Simulation summary

LAK on r2SCAN geometries run on amorphous Ga-Zn oxide (Ga:Zn = 1:5), Zn atom (bonded to 4 O; 3.70 Å from the defect) at interstitial H (charge +1; as a hydroxyl; nearest metals Zn at 2.3 Å, Zn at 2.3 Å, Zn at 2.5 Å, Zn at 2.6 Å and Zn at 2.6 Å) (remark: such values missed their lab check; a learned potential made the glass) finished: quadrupole coupling C_Q of ⁶⁷Zn = 21.0 MHz